First-principles data

Within r2SCAN, an O atom (neighbours Ga at 1.86 Å (which has 4 O), Zn at 2.00 Å (4 O), In at 2.17 Å (6 O), In at 2.57 Å (4 O); 3.58 Å from the defect) at an O vacancy holding one H (charge -1; as H on metal; the missing O was bonded to 1 In and 2 Zn; nearest metals Zn at 1.2 Å, In at 1.8 Å, Zn at 2.0 Å, Zn at 3.2 Å and Zn at 3.3 Å) in amorphous multicomponent oxide with In, Ga and Zn cations in a mole ratio of 2:1:3 (remark: such values missed their lab check; a learned potential made the glass; it may ionize in a larger cell; metals trap two of the electrons, and in HSE06 such forms are almost never as stable as charge +1) is found to have a ¹⁷O NMR quadrupolar coupling parameter C_Q of 2.25 MHz and a η (EFG) of 0.33. An O atom (bonded to 4 In; 2.86 Å from the defect) at an O vacancy holding one H (charge +1; as H on metal; the missing O was bonded to 4 In; nearest metals In at 2.2 Å, In at 2.2 Å, In at 2.4 Å, In at 2.6 Å and In at 3.6 Å) in amorphous In-Ga oxide (In:Ga = 2:1) was studied in LAK on r2SCAN geometries (remark: such values missed their lab check; a learned potential made the glass), where its ¹⁷O NMR quadrupolar coupling parameter C_Q equals 2.82 MHz. An O atom (bonded to 1 Ga and 2 Zn; 3.89 Å from the defect) at an O vacancy (charge 0; the missing O was bonded to 1 In, 1 Ga and 1 Zn; nearest metals In at 2.3 Å, Zn at 2.3 Å, Ga at 2.6 Å, Ga at 2.6 Å and Zn at 3.2 Å) in amorphous multicomponent oxide with In, Ga and Zn cations in a mole ratio of 1:4:1 was studied in r2SCAN (remark: such values missed their lab check; a learned potential made the glass; it may ionize in a larger cell; includes a lasting rearrangement of the glass), where its ¹⁷O NMR quadrupolar coupling parameter C_Q equals -4.40 MHz and its η (EFG) equals 0.60. Within HSE06 on r2SCAN geometries, an O atom (bonded to 1 Ga and 2 Zn at 1.79 to 1.96 Å) in amorphous In-Ga-Zn oxide (In:Ga:Zn = 1:3:6) (defect-free, quenched sample 5) (remark: such values missed their lab check; a learned potential made the glass) is found to have a ¹⁷O NMR quadrupolar coupling parameter C_Q of 5.19 MHz. An O atom (bonded to 3 In and 1 Zn at 2.05 to 2.24 Å) in amorphous InZnO_x (In/Zn = 1/2) (pristine, quenched model 5) was studied in r2SCAN (remark: such values missed their lab check; a learned potential made the glass), where its ¹⁷O NMR quadrupolar coupling parameter C_Q equals 1.23 MHz and its η (EFG) equals 0.22. An O atom (bonded to 2 In, 1 Ga and 1 Zn; to 1 In, 1 Ga and 1 Zn without the defect; 3.32 Å from the defect) at an O vacancy with one H 3.6 Å away (charge -1; as H on metal; the missing O was bonded to 2 In and 1 Zn; the metals nearest to the vacant site are Zn at 1.4 Å, Ga at 1.5 Å, In at 2.4 Å, Zn at 2.9 Å and Zn at 3.5 Å) in non-crystalline InGaZnO4 formed by cooling at 3 kelvin per picosecond was studied in HSE06 on r2SCAN geometries (remark: such values missed their lab check; a learned potential made the glass; metals trap two of the electrons, and in HSE06 such forms are almost never as stable as charge +1; the sign means little, as η is near 1), where its ¹⁷O NMR quadrupolar coupling parameter C_Q equals 2.33 MHz. Within HSE06 on r2SCAN geometries, an O atom (bonded to 2 In, 1 Ga and 1 Zn at 1.93 to 2.20 Å) in amorphous multicomponent oxide with In, Ga and Zn cations in a mole ratio of 2:1:2 (pristine, quenched model 7) (remark: such values missed their lab check; a learned potential made the glass) is found to have a ¹⁷O NMR quadrupolar coupling parameter C_Q of -3.53 MHz. Within HSE06 on r2SCAN geometries, an O atom (bonded to 1 In and 3 Ga; 3.17 Å from the defect) at interstitial H (charge +1; as a hydroxyl; nearest metals Ga at 2.5 Å, In at 2.6 Å, Ga at 2.6 Å, In at 2.6 Å and Ga at 2.7 Å) in amorphous InGaO_x (In/Ga = 1/5) (remark: such values missed their lab check; a learned potential made the glass; the sign means little, as η is near 1) is found to have a ¹⁷O NMR quadrupolar coupling parameter C_Q of 4.36 MHz. Within LAK on r2SCAN geometries, an O atom (bonded to 2 In and 2 Zn; 2.92 Å from the defect) at an O vacancy (charge 0; the missing O was bonded to 1 In and 2 Zn; nearest metals Zn at 1.7 Å, In at 1.8 Å, Zn at 2.4 Å, In at 3.5 Å and In at 3.5 Å) in amorphous InZnO_x (In/Zn = 2/1) (remark: such values missed their lab check; a learned potential made the glass; includes a lasting rearrangement of the glass) is found to have a ¹⁷O NMR quadrupolar coupling parameter C_Q of 3.11 MHz. Within LAK on r2SCAN geometries, an O atom (bonded to 3 Ga; 2.72 Å from the defect) at an O vacancy holding two H (charge +2; as one H on metal and a hydroxyl; the missing O was bonded to 1 Ga and 3 Zn; nearest metals Zn at 1.8 Å, Zn at 1.9 Å, Ga at 2.2 Å, Zn at 2.9 Å and Ga at 3.3 Å) in amorphous multicomponent oxide with In, Ga and Zn cations in a mole ratio of 1:3:2 (remark: such values missed their lab check; a learned potential made the glass) is found to have a ¹⁷O NMR quadrupolar coupling parameter C_Q of 4.02 MHz. Within HSE06 on r2SCAN geometries, an O atom (bonded to 2 In and 1 Zn; 3.69 Å from the defect) at an O vacancy holding one H (charge -1; as H on metal; the missing O was bonded to 3 In; nearest metals In at 2.1 Å, In at 2.2 Å, In at 2.3 Å, Zn at 3.1 Å and Zn at 3.2 Å) in amorphous InZnO_x (In/Zn = 1/1) (remark: such values missed their lab check; a learned potential made the glass; it may ionize in a larger cell; metals trap two of the electrons, and in HSE06 such forms are almost never as stable as charge +1) is found to have a ¹⁷O NMR quadrupolar coupling parameter C_Q of 5.17 MHz. An O atom (bonded to 1 In and 2 Ga; 2.87 Å from the defect) at an O vacancy with one H 3.6 Å away (charge -1; as H on metal; the missing O was bonded to 1 In and 2 Ga; the metals nearest to the vacant site are In at 1.5 Å, Ga at 1.7 Å, In at 2.5 Å, Ga at 3.0 Å and Ga at 3.3 Å) in amorphous InGaO_x (In/Ga = 1/2) was studied in r2SCAN (remark: such values missed their lab check; a learned potential made the glass; metals trap two of the electrons, and in HSE06 such forms are almost never as stable as charge +1), where its ¹⁷O NMR quadrupolar coupling parameter C_Q equals 5.16 MHz and its η (EFG) equals 0.66.